With DFT-HSE06, we obtain for TlFePuO₆ [P3̄1c] a calculated minimum direct band gap of 2.22 eV.
Calculations on Na₃DyBi₂Se₆ [C2/m] with DFT-HSE06 (remark: 4f levels left out) yield a calculated minimum direct band gap of 2.66 eV.
Calculations on CuVF₆ [P1̄] with DFT-HSE06 yield a calculated minimum direct band gap of 3.41 eV.
With r2SCAN+rVV10, we obtain for RbSrPSe₄ [P2₁/m] a calculated minimum direct band gap of 1.90 eV.
Calculations on Bi₃ReO₈ [I2₁3] with DFT-HSE06 yield a calculated minimum direct band gap of 3.90 eV, a calculated energy gap including spin-orbit interaction of 3.80 eV and a calculated lowest direct energy gap with spin–orbit effects of 3.88 eV.
With DFT-HSE06, we obtain for CuFeV₄O₁₂ [C2] a calculated minimum direct band gap of 1.11 eV.
Calculations on ScGaO₃ [P6₃/mmc] with DFT-HSE06 yield a calculated minimum direct band gap of 4.82 eV and a calculated energy gap including spin-orbit interaction of 4.71 eV.
With DFT-HSE06, we obtain for Na2WS4 [I-42m] a calculated minimum direct band gap of 2.05 eV, a calculated energy gap including spin-orbit interaction of 2.05 eV and a calculated lowest direct energy gap with spin–orbit effects of 2.05 eV.
With DFT-HSE06, we obtain for RbGeB₃O₇ [Pna2₁] a calculated minimum direct band gap of 6.70 eV and a calculated energy gap including spin-orbit interaction of 6.70 eV.
Calculations on KTlUO₄ [I4mm] with DFT-r2SCAN yield a calculated minimum direct band gap of 2.15 eV and a calculated energy gap including spin-orbit interaction of 1.55 eV.
Experimentally, CaSnO3 (orthorhombic perovskite) has a band gap of 4.4 eV. Calculations on post-perovskite CaSnO₃ with DFT-HSE06 yield a calculated minimum direct band gap of 4.33 eV, a calculated energy gap including spin-orbit interaction of 4.33 eV and a calculated lowest direct energy gap with spin–orbit effects of 4.33 eV.
With DFT-HSE06, we obtain for monoclinic Ba₂BiSbO₆ a calculated minimum direct band gap of 3.96 eV, a calculated energy gap including spin-orbit interaction of 2.53 eV and a calculated lowest direct energy gap with spin–orbit effects of 3.68 eV.